DFT results

SbO2F (Cc, no. 9)
functional: DFT (r2SCAN)
electron effective mass at 25° from the normal to the ab plane: 0.41 m0
electron m* (∥ b): 0.51 m0
me* (4° from [10−1]): 0.57 m0

MnV4O12 (P1, no. 1)
functional: r²SCAN+U
me* (4° from [1−10]): 2.7 m0
me* (8° from [110]): 9.1 m0
electron effective mass at 3° from the normal to the ab plane: 18 m0

Na3Cu2IrO6 (C2/m, no. 12)
functional: DFT (r2SCAN)
electron effective mass along the a axis: 0.59 m0
electron m* (∥ b): 0.70 m0

YB3O6 (Pca21)
functional: DFT (r2SCAN)
electron effective mass along c: 2.2 m0
electron m* (∥ b): 8.0 m0
electron effective mass along the a axis: 16 m0

ordered Cs0.5Li0.5ClF4 (C2/m, no. 12)
functional: DFT (r2SCAN)
electron m* (∥ b): 0.52 m0
me* (3° from [101]): 18 m0

C5H11NO (Fdd2)
functional: r²SCAN+rVV10
electron effective mass along c: 2.6 m0
electron effective mass along the a axis: 4.5 m0
electron m* (∥ b): 4.8 m0

KGaGe (P-6m2, no. 187)
functional: DFT (r2SCAN)
me* (∥ ab): 0.39 m0
electron effective mass along c: 0.99 m0

Cs3Pr2HoSe6 (C2/m, no. 12)
functional: r²SCAN+rVV10
electron effective mass at 2° from the normal to the ab plane: 0.61 m0
me* perpendicular to that axis: 0.45 m0

KZnMoF6 (Imma)
functional: r²SCAN+U
electron effective mass along the a axis: 0.57 m0
electron effective mass along c: 0.60 m0
electron m* (∥ b): 0.65 m0

C4H6AuClN2 (P-1, no. 2)
functional: r²SCAN+rVV10
me* (11° from [110]): 4.4 m0
me* (25° from [1−1−1]): 5.2 m0
me* (18° from [1−11]): 8.0 m0

GdMoO5 (P21/c)
functional: DFT (r2SCAN)
me* (15° from a*): 2.3 m0
effective mass mn* for electrons 15° away from the c axis: 2.8 m0
electron m* (∥ b): 34 m0

C16H17ClO2Sn (Cc, no. 9)
functional: r²SCAN+rVV10
electron effective mass at 8° from the normal to the ab plane: 6.4 m0
electron m* (∥ b): 6.5 m0
effective mass mn* for electrons 8° away from the a axis: 10 m0

Lu(IO3)F2 (C2, no. 5)
functional: DFT (r2SCAN)
effective electron mass along a*: 1.4 m0
electron effective mass along c: 2.5 m0
electron m* (∥ b): 3.7 m0

CaGaSiH (P3m1, no. 156)
functional: DFT (r2SCAN)
me* (∥ ab): 0.23 m0
electron effective mass along c: 0.53 m0

PuHI2 (R3m, no. 160)
functional: r²SCAN+rVV10
me* (∥ ab): 6.7 m0

SrSiF (R-3m, no. 166)
functional: DFT (r2SCAN)
me* (∥ ab): 0.21 m0
electron effective mass along c: 3.0 m0